Q: What does r2SCAN give for an In atom (with a share of the trapped electrons; neighbours O at 2.15, 2.16, 2.27, 2.34 and 2.37 Å; nearest metal Ga at 2.60 Å; 2.34 Å from the defect) at an O vacancy holding one H (charge -1; as H on metal; the missing O was bonded to 1 In, 1 Ga and 2 Zn; nearest metals Ga at 1.9 Å, Zn at 2.1 Å, In at 2.3 Å, Ga at 2.4 Å and Zn at 2.5 Å) in amorphous InGaZnO4 (cooled at 270 K/ps) (remark: not checked against measurements; a learned potential made the glass; metals trap two of the electrons, and in HSE06 such forms are almost never as stable as charge +1; without the cell's charged background, about 0.2 eV higher per unit of positive charge; with the core hole its sign may differ)?
A: The initial-state In 1s binding energy relative to the average for indium in the defect-free film is -0.29 eV and the ΔEB(In 1s, initial state) with respect to the same site in the defect-free cell is -0.23 eV.